At the r2SCAN-D4//ωB97X-D3(BJ) level, the gas-phase dissociative electron attachment e⁻ + Zr(MeCp)2(OMe) → Zr(MeCp)(OMe)⁻ + MeCp (remark: not checked against measurements; a ground state's spin is unsure) shows a thermochemical threshold E_th(0 K) of 3.81 eV.

According to r2SCAN-D4//ωB97X-D3(BJ), the gas-phase dissociative electron attachment e⁻ + Htriaz → (CH3)2CHNNNH⁻ + iPr (parent molecule: 1,3-diisopropyltriazene) (remark: not checked against measurements) has a thermochemical threshold E_th(0 K) of 1.10 eV.

At the B2GP-PLYP-D3(BJ)//ωB97X-D3(BJ) level, electron-impact ion-pair formation from gas-phase PBr2 giving PBr⁺ and Br⁻ (remark: not checked against measurements) shows a thermochemical threshold E_th(0 K) of 8.33 eV.

According to B2GP-PLYP-D3(BJ)//ωB97X-D3(BJ), SiH3⁻ formation from Si5H12 by gas-phase DEA with loss of neutral Si(SiH3)3 (remark: not checked against measurements) has a thermochemical threshold E_th(0 K) of 1.86 eV.

At the PBE0-D3(BJ)//ωB97X-D3(BJ) level, the gas-phase ion-pair formation e⁻ + RuMeF → RuMe⁺ + F⁻ + e⁻ (remark: not checked against measurements; a ground state's spin is unsure) shows a thermochemical threshold E_th(0 K) of 8.73 eV.

According to B2GP-PLYP-D3(BJ)//ωB97X-D3(BJ), the gas-phase ion-pair formation e⁻ + Co(MeCp)(CO) → Co(MeCp)⁻ + CO⁺ + e⁻ (remark: not checked against measurements; spin-contaminated) has a thermochemical threshold E_th(0 K) of 15.41 eV.

At the ωB97M-V//ωB97X-D3(BJ) level, gas-phase negative ion formation via e⁻ + TiHCl3 → TiHCl2⁻ + Cl (remark: not checked against measurements; unsure, as CCSD(T) disagrees) shows a thermochemical threshold E_th(0 K) of 2.10 eV.

According to CCSD(T)//ωB97X-D3(BJ), the gas-phase dissociative electron attachment e⁻ + SnH(NMe2) → SnH + NMe2⁻ (remark: not checked against measurements) has a thermochemical threshold E_th(0 K) of 2.27 eV.